Calculated properties

| Formula | Space group | Case | Functional | Cell volume per atom [Å3/atom] |
|---|---|---|---|---|
| Nb3SnC | Cmcm | +2% biaxial strain in the (100) plane | PET-OMat-S (machine-learned potential) | 16.8 |